Task: estimate the r²SCAN+rVV10 result for the reaction Cl* + SiMe3* → SiMe3Cl (ligand's removal by a reducing agent's fragment; following SiMe3Cl → SiMe3* + Cl*; the grafted Si is bonded to three W of the surface) on bare W(110) (1.13 nm² cell).
Answer: TS bond length of the longer of the two C–W bonds that are cleaved 5.48 Å and ν$_{i}$(TS), lower bound 165 cm-1